bare TiN(100), reaction Co(CO)3(NO) → O* + C3CoNO3* at a full inhibitor layer of aniline (bound by aniline → C6H6N* + ½ H2; 4.5 per nm²), 1.78 nm² cell; optB88-vdW//r2SCAN+rVV10 (remark: not checked against measurements); transition-state energy relative to the separated reactants 1.81 eV; ΔE‡ (from the adsorbed state) 2.19 eV; shift of the transition-state energy by the inhibitor, inhibited less uninhibited surface, each at its best site 3.45 eV; reaction energy before product desorption, relative to the separated reactants 0.01 eV
a-SiO2 (4.1 OH nm⁻²) bearing O-Ru(cymene)(chd·H)* from O-H* + Ru(cymene)(chd) → O-Ru(cymene)(chd·H)*, reaction Ru(cymene)(chd·H)* + H2 → RuH(cymene)* + chd·H2, 1.45 nm² supercell, gas pressure 10 Pa; transition-state theory on optB88-vdW//r2SCAN+rVV10 (remark: not checked against measurements; a higher saddle may lie on the way; a lower path may exist; a structure isn't fully relaxed; one patch of a glass that a learned potential made; the precursor's own reaction is doubtful; the slab has a lower form; with estimated vibrations); log10 k_fwd (k_fwd in s⁻¹, adsorbed reactant) at 250 °C -3.9
amorphous Si3N4 with 4.3 NH2 and 4.3 NH per nm², carrying the product of N-H* + Ru(cymene)(chd) → N-Ru(cymene)(chd·H)*, reaction Ru(cymene)(chd·H)* + H2 → Ru(chd·H)(H2)* + cymene (with the co-reactant's H-H bond parted), 1.16 nm² cell, gas at 10 Pa; transition-state theory on r2SCAN+rVV10 (remark: not checked against measurements; a lower path may exist; crowded by its periodic images; its edge-sharing tetrahedra may be unusually reactive; one patch of a glass that a learned potential made; the reference surface relaxed to a lower form; the saddle covers only part of the step; the slab has a lower form; the surface rearranged as it relaxed; with estimated vibrations); Arrhenius activation energy of the surface reaction starting from the adsorbed state at 250 °C 0.77 eV; log10 of the first-order pre-exponential factor for reaction of the adsorbed species in s⁻¹ at 250 °C 11.5; log10 k_fwd (k_fwd in s⁻¹, adsorbed reactant) at 250 °C 4.1; decadic logarithm of the reverse reaction rate constant, k in s⁻¹, at 250 °C 2.5; log10 of the reactive sticking probability at 250 °C -9.6
amine-functionalized monoclinic HfO2(001) bearing 3.8 bridging NH2 and 3.8 bridging OH groups per square nanometer, reaction N-H* + MoO2Cl2 → N-MoO2Cl* + HCl at a full inhibitor layer of aniline (bound by aniline + NH2* → C6H6N* + NH3; 3.8 per nm²), less one molecule per cell,, in-plane cell area 1.06 nm²; HSE06-D3(BJ)//r2SCAN+rVV10 (remark: not checked against measurements; an unconfirmed saddle; the slab has a lower form); transition-state energy relative to the separated reactants -0.71 eV; ΔE‡ (from the adsorbed state) 0.96 eV; shift of the transition-state energy by the inhibitor, inhibited less uninhibited surface, each at its best site 0.20 eV
wz-CoO(0001) with 5.7 bridging OH nm⁻², as a model of the native oxide on cobalt, reaction RuCpEt(CO)2 → C9H9O2Ru* + H* (by C-H scission; RuCpEt(CO)2 = dicarbonyl(cyclopentadienyl)(ethyl)ruthenium), 1.40 nm² supercell, gas pressure 10 Pa; transition-state theory on HSE06-D3(BJ)//r2SCAN+rVV10 (remark: r2SCAN+rVV10 missed its lab check on sticking probabilities; a lower path may exist; with estimated vibrations); log10 k_fwd (k_fwd in s⁻¹, adsorbed reactant) at 250 °C 0.6
bare Ru(0001) versus hydroxylated monoclinic ZrO2(-111), with 4.5 bridging OH per nm², initial uptake of bis(acetylacetonato)dicarbonylruthenium with no inhibitor, precursor at 10 Pa; transition-state theory on r2SCAN+rVV10 (no better than guessing on published processes) (remark: this method missed its lab check on sticking probabilities; first steps on ideal surfaces, not a film's selectivity; the limits are for a further step that takes 1 s or no time; this approach missed its lab check on selectivity; uptake on Ru(0001) may be too high; uptake on ZrO2 may be too high); lower limit of log10 r_uptake(Ru(0001)) − log10 r_uptake(ZrO2) at 250 °C 0.0; lower limit of log10 r_uptake(Ru(0001)) − log10 r_uptake(ZrO2) at 350 °C 2.6; upper limit of the log10 uptake-rate ratio Ru(0001)/ZrO2 at 250 °C 1.7; upper limit of the log10 uptake-rate ratio Ru(0001)/ZrO2 at 350 °C 4.1
pristine cubic TaN(100), distorted, reaction EtOH → OEt* + H* (by O-H scission, on the surface's metal atoms; EtOH = ethanol), in-plane cell area 1.54 nm²; r2SCAN+rVV10 (remark: this method missed its lab check on barriers; a structure isn't fully relaxed; the ideal slab's distortion is peculiar to this cell); ΔE‡ (from the adsorbed state) 0.82 eV; transition-state energy relative to the separated reactants -0.48 eV
bare W(110), reaction Mo(cht)(CO)3 → Mo(cht)(CO)3* (between the inhibitors; Mo(cht)(CO)3 = tricarbonyl(cycloheptatriene)molybdenum) at a full inhibitor layer of 3-hexyne (bound by hexyne → C6H9* + ½ H2; 3.4 per nm²), less one molecule per cell,, 1.48 nm² cell, gas at 10 Pa; transition-state theory on rev-vdW-DF2//r2SCAN+rVV10 (remark: not checked against measurements; from a constrained structure, not a true saddle; the top may be a constrained point on the way into the layer; with estimated vibrations); lg(r_net / s⁻¹) per site, competing pathways excluded, T = 150 °C -1.5; lg(r_net / s⁻¹) per site, competing pathways excluded, T = 250 °C -2.0; lg(r_net / s⁻¹) per site, competing pathways excluded, T = 350 °C -2.3